Calculated properties

crystal	system	functional	remark	quadrupole coupling C_Q of ¹⁷O [MHz]	field-gradient asymmetry η
amorphous InGaZnO4 generated with a cooling rate of 3 K/ps	O atom (bonded to 2 In, 1 Ga and 1 Zn; 3.23 Å from the defect) at an O vacancy (charge +2; the missing O was bonded to 3 In; nearest metals In at 2.3 Å, In at 2.6 Å, In at 2.7 Å, Ga at 2.8 Å and Ga at 3.1 Å)	r²SCAN	such values missed their lab check; a learned potential made the glass	2.77	0.68